Simulation summary

Crystal & System & Functional & Remark & Transition-state energy relative to the gas-phase molecule and pristine glass [eV] & Energy barrier relative to the most stable pre-reaction complex at the bond [eV] \\
\hline
low-density SiO2 glass & reaction Si-O + HCl → Si-Cl + H-O of one molecule with one Si-O bond, at one Si–O–Si linkage of 134°, 1.64 Å breaking bond selected for a low-energy final state, target Si bonded to 4 O, leaving O to 2 Si & r2SCAN on r2SCAN+rVV10 geometries & barely checked against measurements; the glass is a bond-switching model; probably about 0.2 eV too low, to judge by coupled cluster on molecules & 1.14 & 1.27 \\
amorphous SiOCN with 11% H (modelled as Si40O40N18C10H14) & reaction Si-N + H2S → Si-SH + H-N of one molecule with one Si-N bond, at one 1.75 Å bond picked for a low product, with the attacked Si bonded to 2 O and 2 N, and the leaving N to 3 Si at angles of 125° and 126° to the bond & rev-vdW-DF2 on r2SCAN+rVV10 geometries & barely checked against measurements; the glass is a bond-switching model; probably about 0.2 eV too low, to judge by coupled cluster on molecules & 1.09 & 1.64 \\
hydrogenated silicon-rich silicon nitride (SRN, a-SiN:H, H atomic fraction 13%) represented by Si52N56H16 & reaction Si-H + H2 → Si-H + H2 of one molecule with one Si-H bond, 1.46 Å bond taken as typical, attacked Si (1 H, 2 N, 1 Si), leaving H (1 Si) & rev-vdW-DF2 on r2SCAN+rVV10 geometries & barely checked against measurements; the glass is a bond-switching model; other bonds change too; probably about 0.2 eV too low, to judge by coupled cluster on molecules & 2.68 & 2.58 \\
borosilicate glass with an atomic ratio B:Si = 4:15 (modeled as Si30B8O72) & reaction Si-O + NH3 → Si-NH2 + H-O of one molecule with one Si-O bond, at a typical Si–O–Si linkage of 148°, breaking bond 1.61 Å, target Si bonded to 4 O, leaving O to 2 Si & r2SCAN+rVV10 & barely checked against measurements; the glass is a bond-switching model; probably about 0.2 eV too low, to judge by coupled cluster on molecules & 1.41 & 1.85 \\